Calculated properties

| crystal | case | functional | remark | result |
|---|---|---|---|---|
| substrate-free HfO₂ film with a thickness of 6 cation layers, cut parallel to the (010) plane of the polar Pca21 crystal | bulk spontaneous polarization along [001], 1×2 surface supercell, clean faces | r²SCAN+rVV10 | not checked against measurements | effective co-ordination number of cation layer 1, counting inwards from each face and averaging the two 5.4; effective co-ordination number of cation layer 2, counting inwards from each face and averaging the two 6.8; effective co-ordination number of cation layer 3, counting inwards from each face and averaging the two 6.9 |
| substrate-free Hf₀.₅Zr₀.₅O₂ film with a thickness of 8 cation layers, cut parallel to the (101) plane of the polar Pca21 crystal | 2 × (F⁻ adsorbate on the positive side, substitutional F at an O site on the negative side) per 37 Å² cell, Hf and Zr occupying alternate planes, polar along c | r²SCAN+rVV10 | not checked against measurements; it may have no barrier to the lower form; only metastable | effective coordination number in cation layer 1, counted from the positively polarized surface 5.1; effective coordination number in cation layer 2, counted from the positively polarized surface 6.4; effective coordination number in cation layer 3, counted from the positively polarized surface 7.0; effective coordination number in cation layer 4, counted from the positively polarized surface 7.2; effective coordination number in cation layer 5, counted from the positively polarized surface 6.7; effective coordination number in cation layer 6, counted from the positively polarized surface 6.6 |
| substrate-free ZrO₂ film with a thickness of 8 cation layers, cut parallel to the (111) plane of the polar Pca21 crystal | polar axis: c, in-plane lattice: relaxed, reference area: as cut, adsorbates: none | r²SCAN+rVV10 | not checked against measurements | effective coordination number in cation layer 1, counted from the positively polarized surface 5.5; effective coordination number in cation layer 2, counted from the positively polarized surface 6.7; effective coordination number in cation layer 3, counted from the positively polarized surface 6.6; effective coordination number in cation layer 4, counted from the positively polarized surface 6.6; effective coordination number in cation layer 5, counted from the positively polarized surface 6.6; effective coordination number in cation layer 6, counted from the positively polarized surface 6.5 |